DFT results

compound & space group & case & theory & remark & result \\
\hline
monoclinic hafnium dioxide & - & Nb_Hf-Y_Hf associate, charge -1, spin 1/2, about C1 symmetry, nucleus: Nb with 7 O at 2.00 to 2.26 Å, part of the defect and with the most spin & r2SCAN on HSE06 geometries & - & local spin population from Voronoi analysis 0.739 electrons \\
3C-SiC & F-43m & vanadium (V, which isn't a vacancy) on Si's site, 3C polytype, charge 0, spin 1/2, about D2d symmetry, nucleus: Si with 4 C at 1.87 to 1.89 Å, 3.1 Å from the atom with the most spin, mean of 8 alike & HSE06 & - & local spin population from Voronoi analysis 0.007 electrons; s-orbital spin population in the atom's PAW sphere 0.003 electrons; p-orbital spin population in the atom's PAW sphere 0.004 electrons \\
diamond cubic elemental silicon & - & Be_Si defect, charge -1, spin 1/2, about Cs symmetry, nucleus: Si with 4 Si at 2.36 to 2.37 Å, 2.36 Å from the atom with the most spin, mean of 2 alike & HSE06 & probably depends on the cell's size & local spin population from Voronoi analysis 0.021 electrons; p-orbital spin population in the atom's PAW sphere 0.007 electrons; d-orbital spin population in the atom's PAW sphere 0.002 electrons \\